Task: estimate the r²SCAN result for SrNb2O5 (I4/mmm).
Answer: formation energy -3.0 eV per atom

Q: What does r²SCAN give for O4PdSc2 (P2_1/c, #14)?
A: The formation energy is -2.8 eV per atom.

Q: What does HSE06 give for Ga4O8V (C2/m, #12)?
A: The formation energy is -2.1 eV per atom.

Q: What does r²SCAN give for Li3Na12Nb4O16 (I-43m, #217)?
A: The formation energy is -2.1 eV per atom.

Q: What does r²SCAN give for K2Mo3Na2O12V (Fmmm, #69)?
A: The formation energy is -2.3 eV per atom.

Task: estimate the r²SCAN result for Ag2Zn3O4 (R-3m).
Answer: formation energy -1.0 eV per atom

Q: What does r²SCAN give for AlNZn (P1, #1)?
A: The formation energy is -1.0 eV per atom.

Task: estimate the r²SCAN result for AlIn2 (P4/mbm, #127).
Answer: formation energy 0.1 eV per atom

Q: What does r²SCAN give for Cu5NbO4 (P1, #1)?
A: The formation energy is -1.2 eV per atom.

Task: estimate the r²SCAN+rVV10 result for NiTe5Ti2 (R-3m, #166).
Answer: formation energy -0.7 eV per atom

Q: What does r²SCAN give for Mg4O5Sr (Pmmn, #59)?
A: The formation energy is -2.9 eV per atom.

Task: estimate the r²SCAN+rVV10 result for Sc2Se5Sn (C2/m, #12).
Answer: formation energy -1.3 eV per atom

Task: estimate the r²SCAN result for Mn2SnGe (P21/m).
Answer: formation energy -0.1 eV per atom

Q: What does r²SCAN+rVV10 give for OsSe6 (P1, #1)?
A: The formation energy is -0.1 eV per atom.

Q: What does r²SCAN give for C2Ga2Mo3 (P-6m2, #187) (no spin)?
A: The formation energy is -0.1 eV per atom.

Q: What does r²SCAN give for Ba2C6MgN6O6 (R-3, #148)?
A: The formation energy is -1.3 eV per atom.

Q: What does r²SCAN give for Al12Be2Na2Ni7O36Sc (Pm, #6)?
A: The formation energy is -2.4 eV per atom.

Task: estimate the r²SCAN+rVV10 result for AsIr2O5 (Immm, #71).
Answer: formation energy -0.7 eV per atom

Q: What does r²SCAN give for ε1-copper germanide (Pmmn, #59) (no spin)?
A: The formation energy is 0.0 eV per atom.

Q: What does r²SCAN give for Mn2N3 (Pbca, #61)?
A: The formation energy is 0.0 eV per atom.

Q: What does r²SCAN give for As6Ge5TeZn4 (F-43m, #216)?
A: The formation energy is -0.2 eV per atom.

Task: estimate the r²SCAN+rVV10 result for La2O6PdSi (Pnma, #62).
Answer: formation energy -3.0 eV per atom

Q: What does r²SCAN give for Co3NiSb4 (P-3m1, #164)?
A: The formation energy is -0.1 eV per atom.

Q: What does r²SCAN+U give for ZnCo3MnFe6GeO16 (Cm)?
A: The formation energy is -1.6 eV per atom.

Q: What does r²SCAN+rVV10 give for B2O3 (boron oxide) (R3, #146)?
A: The formation energy is -2.5 eV per atom.
Experimentally, B2O3 (hexagonal, P3121) has a formation enthalpy of -1272 kJ/mol.

Task: estimate the r²SCAN+rVV10 result for AgAsCu2O4 (P-42c, #112).
Answer: formation energy -0.8 eV per atom

Q: What does r²SCAN+rVV10 give for BiInNbTe5 (P1, #1)?
A: The formation energy is -0.4 eV per atom.

Task: estimate the r²SCAN result for MnN3Ti3 (P4/nmm, #129).
Answer: formation energy -1.6 eV per atom

Task: estimate the r²SCAN+rVV10 result for Ag2CuP (P1, #1).
Answer: formation energy 0.0 eV per atom

Q: What does r²SCANh give for β-aluminum titanate (Cmcm, #63)?
A: The formation energy is -3.3 eV per atom.
In experiments on Al2TiO5 (Cmcm), the formation enthalpy is -3.3776 eV/atom (rhomb, 298 K).

Q: What does r²SCAN give for In3O4 (P-3, #147)?
A: The formation energy is -1.7 eV per atom.

Task: estimate the optB86b-vdW result for Cu2GeS6Sb2 (P-42c, #112).
Answer: formation energy -0.3 eV per atom